| compound | theory | remark | result |
|---|---|---|---|
| AlI(ads) → Al(ads) + I(ads) on Al₃Ta(110) (Al termination) | optB88-vdW//rev-vdW-DF2 | the same calculation in rev-vdW-DF2 missed its lab check; the saddle has no imaginary mode on a rigid slab | apparent activation energy relative to the gas-phase reactant -1.49 eV |
| gas-phase reaction Mo(CH2CHCH2)Cp(CO)2 → Mo(CH2CHCH2)Cp(CO) + CO | ωB97M(2)//PBE0-D3(BJ) | the same calculation in ωB97M-V missed its lab check; a ground state's spin is unsure | ΔH_298K of reaction 204.3 kJ/mol |